First-principles data

Formula & Symmetry & Theory & Result \\
\hline
Ag3 Ge1 Rb1 S4 & P2$_1$/m & r2SCAN+rVV10 & m*$_{DOS}$ (electrons) 0.31 m0; N$_C$ (300 K) 4.3e+18 cm^-3; energy separation to the next conduction band 0.58 eV; effective hole mass 1.1 m0; m$_{dh}$* 3.7 m0; N$_v$ at 300 K 1.8e+20 cm^-3 \\
KCdZn2(BO3)2F & P-31c & DFT (r2SCAN) & m*$_{DOS}$ (electrons) 0.47 m0; N$_C$ (300 K) 8.1e+18 cm^-3; energy separation to the next conduction band 0.44 eV; effective hole mass 3.6 m0; m$_{dh}$* 11 m0; N$_v$ at 300 K 9.6e+20 cm^-3 \\
Cl3 La3 O7 Si2 & P2$_1$ & DFT (r2SCAN) & m*$_{DOS}$ (electrons) 20 m0; N$_C$ (300 K) 2.2e+21 cm^-3; energy separation to the next conduction band 0.00 eV; effective hole mass 7.4 m0; m$_{dh}$* 8.0 m0; N$_v$ at 300 K 5.7e+20 cm^-3 \\
Ac2 Cl7 K1 & R$\bar{3}$m & r2SCAN+rVV10 & m*$_{DOS}$ (electrons) 3.1 m0; N$_C$ (300 K) 1.4e+20 cm^-3; energy separation to the next conduction band 0.32 eV; effective hole mass 9.5 m0; m$_{dh}$* 16 m0; N$_v$ at 300 K 1.6e+21 cm^-3 \\
B4 Cu1 Lu2 O10 & P2$_1$/c & DFT (r2SCAN) & m*$_{DOS}$ (electrons) 10 m0; N$_C$ (300 K) 8.1e+20 cm^-3; energy difference from the first conduction band to the next with the same spin 0.00 eV; E$_{CBM}$(opposite spin) − E$_{CBM}$ 3.62 eV; effective hole mass 40 m0; m$_{dh}$* 21 m0 \\
Ag1 Au1 Se4 Y2 & P$\bar{6}$m2 & r2SCAN+rVV10 & m*$_{DOS}$ (electrons) 1.2 m0; N$_C$ (300 K) 3.2e+19 cm^-3; energy separation to the next conduction band 0.46 eV; effective hole mass 0.59 m0; m$_{dh}$* 0.91 m0; N$_v$ at 300 K 2.2e+19 cm^-3 \\
Ba4Cu3SnO9 & Pm-3n & DFT (r2SCAN) & m*$_{DOS}$ (electrons) 0.71 m0; N$_C$ (300 K) 1.5e+19 cm^-3; energy difference from the first conduction band to the next with the same spin 1.24 eV; effective hole mass 1.1 m0; m$_{dh}$* 2.5 m0; N$_v$ at 300 K 1e+20 cm^-3 \\
Cu1 F8 Li5 & R$\bar{3}$m & DFT (r2SCAN) & m*$_{DOS}$ (electrons) 5.7 m0; N$_C$ (300 K) 3.4e+20 cm^-3; energy difference from the first conduction band to the next with the same spin 0.08 eV; effective hole mass 6.3 m0; m$_{dh}$* 8.8 m0; N$_v$ at 300 K 6.5e+20 cm^-3 \\
Br4 Ce3 La1 O4 & Amm2 & r2SCAN+rVV10 & m*$_{DOS}$ (electrons) 1.4 m0; N$_C$ (300 K) 4e+19 cm^-3; energy difference from the first conduction band to the next with the same spin 0.12 eV; E$_{CBM}$(opposite spin) − E$_{CBM}$ 0.51 eV; m$_{dh}$* 14 m0; N$_v$ at 300 K 1.4e+21 cm^-3 \\
Ag1 O8 S2 V1 & C2/m & r2SCAN+U & m*$_{DOS}$ (electrons) 3.3 m0; N$_C$ (300 K) 1.5e+20 cm^-3; energy difference from the first conduction band to the next with the same spin 2.06 eV; E$_{CBM}$(opposite spin) − E$_{CBM}$ 1.30 eV; effective hole mass 3.2 m0; m$_{dh}$* 2.1 m0 \\
C$_5$H$_6$N$_4$O$_3$ & P2$_1$/c & r2SCAN+rVV10 & m*$_{DOS}$ (electrons) 5.8 m0; N$_C$ (300 K) 3.5e+20 cm^-3; energy separation to the next conduction band 0.00 eV; effective hole mass 5.2 m0; m$_{dh}$* 15 m0; N$_v$ at 300 K 1.4e+21 cm^-3 \\
B1 La1 N2 & P$\bar{1}$ & DFT (r2SCAN) & m*$_{DOS}$ (electrons) 2.3 m0; N$_C$ (300 K) 8.6e+19 cm^-3; energy separation to the next conduction band 0.32 eV; effective hole mass 1.8 m0; m$_{dh}$* 2.7 m0; N$_v$ at 300 K 1.1e+20 cm^-3 \\
ordered YSe$_{1.75}$S$_{0.25}$ & P1 & DFT (r2SCAN) & m*$_{DOS}$ (electrons) 0.41 m0; N$_C$ (300 K) 6.6e+18 cm^-3; energy separation to the next conduction band 0.71 eV; effective hole mass 0.16 m0; m$_{dh}$* 1.7 m0; N$_v$ at 300 K 5.5e+19 cm^-3 \\
CsCmNb$_2$O$_7$ & Pmc2$_1$ & DFT (r2SCAN) & m*$_{DOS}$ (electrons) 2.6 m0; N$_C$ (300 K) 1.1e+20 cm^-3; energy difference from the first conduction band to the next with the same spin 0.01 eV; effective hole mass 6.3 m0; m$_{dh}$* 6.8 m0; N$_v$ at 300 K 4.5e+20 cm^-3 \\
KLiZn2O3 & P42/mnm & DFT (r2SCAN) & m*$_{DOS}$ (electrons) 0.36 m0; N$_C$ (300 K) 5.4e+18 cm^-3; energy separation to the next conduction band 1.27 eV; effective hole mass 3.9 m0; m$_{dh}$* 6.5 m0; N$_v$ at 300 K 4.1e+20 cm^-3 \\
Cs3 Pu1 Te6 Y2 & C2/m & r2SCAN+rVV10 & m*$_{DOS}$ (electrons) 11 m0; N$_C$ (300 K) 9.3e+20 cm^-3; energy difference from the first conduction band to the next with the same spin 0.00 eV; E$_{CBM}$(opposite spin) − E$_{CBM}$ 0.60 eV; effective hole mass 0.58 m0; m$_{dh}$* 0.49 m0 \\